First-principles data

isolated Bi adatom on Ta(110) | r²SCAN+rVV10 (remark: this method missed its lab check on barriers) | lowest-barrier direction's hop activation energy 0.369 eV
H-passivated Ge(100)-(2×1), each dimer atom bonded to one H, reaction Ge-H* + Ti(NMe2)4 → Ge-NMe2* + TiH(NMe2)3 (ligand's swap with surface hydrogen), 1.28 nm² surface cell | RPBE//r²SCAN+rVV10 (remark: not checked against measurements; a lower path may exist) | energy barrier measured from the adsorbed state 1.74 eV | energy of the transition state above the separated reactants 2.36 eV | back-reaction barrier (largest minimum-to-saddle climb) 0.21 eV | overall activation energy, largest rise from any state to a later one, with desorption included 2.36 eV
gaseous V(SH)3, name: tris(sulfanyl)vanadium | binary-encounter-Bethe (BEB) theory on G0W0 levels//ωB97X-D3(BJ) (remark: not checked against measurements) | electron-impact total ionization cross section (TICS) at 70 eV 16.5 Å² | electron-impact total ionization cross section (TICS) at 100 eV 15.7 Å² | electron-impact total ionization cross section (TICS) at 200 eV 12.1 Å² | electron-impact total ionization cross section (TICS) at 500 eV 6.95 Å² | electron-impact total ionization cross section (TICS) at 1000 eV 4.18 Å²
hydrogenated silicon-rich silicon nitride (SRN, a-SiN:H, H atomic fraction 13%) represented by Si52N56H16, reaction Si-H + HBr → Si-Br + H2 of one molecule with one Si-H bond, for one typical 1.48 Å Si–H bond, with the attacked Si bonded to 1 H, 2 N and 1 Si, and the leaving H to 1 Si | r²SCAN on r²SCAN+rVV10 geometries (remark: the same calculation in r2SCAN+rVV10 missed its lab check on reaction energies; the glass is a bond-switching model) | final-state energy relative to the free reactant molecule and pristine glass (by-product in the gas phase, negative if exoergic) 0.16 eV